PBE0-D3(BJ)//ωB97X-D3(BJ) run on O⁺ fragment ion production via e⁻ + IrO(OH) → Ir(OH) + O⁺ + 2e⁻ in the gas phase (remark: not checked against measurements; includes a large, rough spin-orbit shift) finished: 0 K thermochemical threshold energy = 19.49 eV